Calculated properties

Formula, Space group, Theory, Remark, Elastic constant C44 [GPa], Poisson's ratio (Hill average), Longitudinal speed of sound in a polycrystal [km/s], Transverse speed of sound in a polycrystal [km/s], Elastic Debye temperature [K]
LaScCu4, P6/mmm, PET-OMAD-S (machine-learned potential), doubtful: it relaxed to a cell whose proportions differ from the given one's by over 8%, 9.11, 0.387, 3.831, 1.645, 214.1
Al1 Co2 Ta2, P4/mbm, SevenNet-0 (machine-learned potential), -, 37.56, 0.439, 4.563, 1.508, 209.2